Simulation summary

DFT-r2SCAN predicts that Ta self-diffusion along the Σ5 (210)[001] symmetric tilt grain boundary in bcc Ta (remark: this method missed its lab check) has an E_m^vac along [001] for Ta of 1.47 eV, an E_m^vac along [1-20] for Ta of 1.10 eV, a Ta SIA migration energy along [001] of 1.60 eV and a Ta SIA migration energy along [1-20] of 1.51 eV.